Calculations on SiO2 [C2221] (+2% uniaxial strain along [001]) with BKS (force field) yield a strain energy E_s of 1.450 meV per atom and a σ (uniaxial, tension positive) of 1.477 GPa.
With GGA-PBEsol, we obtain for stannite-type ZnCu2GeSe4 (+2% biaxial strain parallel to (001)) a strain energy E_s of 3.852 meV per atom and an average in-plane stress (tensile positive) of 1.437 GPa.
Calculations on Sn9Si7 [Cmm2] (-0.8% biaxial strain parallel to (001)) with MACE-MPA-0 (machine-learned potential) yield a strain energy E_s of 0.774 meV per atom and an average in-plane stress (tensile positive) of -0.553 GPa.
With Stillinger-Weber (force field), we obtain for ZnCdSSe [P3m1] (-1% biaxial strain parallel to (0001)) a strain energy E_s of 2.034 meV per atom and an average in-plane stress (tensile positive) of -1.370 GPa.
With GGA-PBE, we obtain for a two-dimensional structure of WS2 (in-plane uniaxial ε = +0.5%, ⊥ shortest lattice translation) a strain energy E_s of 0.325 meV per atom and a uniaxial stress as force per unit width (positive for tension) of 0.707 N/m.
With rigid-ion Morse (force field), we obtain for Zn3MgO4 [Amm2] (uniaxial [010] strain of -2.4%) a strain energy E_s of 2.197 meV per atom and a σ (uniaxial, tension positive) of -2.577 GPa.
Calculations on GeSi5N8 [Pm] (-1.5% biaxial strain parallel to (001)) with PET-OMAD-S (machine-learned potential) yield a strain energy E_s of 6.478 meV per atom and an average in-plane stress (tensile positive) of -6.501 GPa.
With GGA-PBE, we obtain for CdZnHg3SeTe4 [Cm] (+1.6% biaxial strain parallel to (010)) a strain energy E_s of 3.370 meV per atom and an average in-plane stress (tensile positive) of 1.027 GPa.